First-principles data

crystal  symmetry  case  functional  remark  result
decomposition of SiH3N(CH3)2* to N(CH3)2* + SiH3* on Si-terminated NbSi2(10-12) with an overlayer of 13.7 Si atoms nm⁻²  -  supercell area of 1.53 nm²  optB88-vdW//rev-vdW-DF2  not checked against measurements; the surface itself rearranges; the layer rearranges into a higher form than its reference, and a lower one may exist; the layer has a lower arrangement that the search missed  reaction energy (each species adsorbed separately) -0.59 eV
OH-terminated a-InGaZnO4, reconstructed, then dosed with HCl at 3.4 nm⁻²  -  recoil ejection of Cl from the surface, outermost Cl atom with 1 Cl-Zn bond to the surface, 5.656 eV recoil along the outward surface normal, 1.16 nm² cell, 0 K, single trajectory  r2SCAN molecular dynamics  the fragment may still share charge with the slab where its flight was stopped; a learned potential made the glass  kinetic energy of the Cl along the normal (at 89.8 fs) 1.25 eV
F interstitial in 1:1:2 (In:Ga:Zn) amorphous In-Ga-Zn oxide  -  -1 charge state, F as fluoride coordinated to Zn (2.01 Å) and In (2.15 Å)  r2SCAN  a learned potential made the glass  highest harmonic wavenumber of the defect's atoms, with the host held 391 cm-1; Bader charge of that F -0.80 e
β-Ga2O3  C2/m  Be on Ga's site next to Sn on Ga's site, charge 0, on the Ga site with 4 O at 1.84 to 1.87 Å and the Ga site with 6 O at 1.94 to 2.08 Å  r2SCAN  -  Bader charge of O (one atom 1.0 Å from the defect's centre) -1.36 e; Bader charge of O (one atom 2.2 Å from the defect's centre) -1.42 e; Bader charge of O (mean over 2 atoms 2.3 Å from the defect's centre) -1.29 e; Bader charge of O (mean over 2 atoms 2.8 Å from the defect's centre) -1.40 e; Bader charge of Ga (mean over 2 atoms 2.9 Å from the defect's centre) 1.99 e; Bader charge of O (mean over 2 atoms 3.0 Å from the defect's centre) -1.31 e
reactant-side complex (gas-phase protolysis, AlH(CH3)2 + CH3SH → Al(CH3S)(CH3)2 + H2)  -  spin multiplicity 1  ωB97X-D3(BJ)  -  entropy at 298 K and 1 bar relative to the separated reactants -156.7 J/(mol K); total Hirshfeld charge on the first reactant's atoms -0.30 e
a-InGaZnO (In:Ga:Zn = 10:1:1)  -  O atom (neighbours Ga at 1.89 Å (which has 4 O), In at 2.19 Å (5 O), In at 2.20 Å (5 O), In at 2.51 Å (6 O)), no defects, quench #5, broadening = 1 eV, energy calibrated to expt. ZnO peak  LAK with a full core hole on r2SCAN geometries  such values missed their lab check; a learned potential made the glass  onset of the O K-edge absorption (where the cross-section reaches 0.25 Mb) 531.69 eV; centroid of the O K-edge absorption (over 528 to 548 eV) 538.23 eV; peak energy of the O K-edge absorption (1st of 3 peaks) 533.3 eV; peak energy of the O K-edge absorption (2nd of 3 peaks) 536.9 eV; peak energy of the O K-edge absorption (3rd of 3 peaks) 544.7 eV
cobalt (Co)  P6_3/mmc  step along [-12-10] on the (10-10) surface, one-layer step derived from non-reconstructed vicinal (20-21), 7.9 Å terraces capped by a narrowly spaced plane pair, energetically preferred edge termination at the PBEsol level, its lowest-coordination site being Co with 8 nearest neighbors  LDA on rescaled PBEsol geometries  the same calculation in r2SCAN+rVV10 missed its lab check  step formation energy per period 337 meV; step formation energy per length 138.7 meV/Å
amorphous oxide of Ga and Zn in the atomic ratio 1:1  -  O atom (bonded to 2 Ga and 1 Zn; 3.85 Å from the defect) at interstitial H (charge +1; as a hydroxyl; nearest metals Ga at 2.4 Å, Ga at 2.5 Å, Ga at 2.6 Å, Zn at 2.9 Å and Zn at 3.1 Å)  r2SCAN  such values missed their lab check; a learned potential made the glass; includes a lasting rearrangement of the glass  quadrupole coupling C_Q of ¹⁷O 4.83 MHz; field-gradient asymmetry η 0.24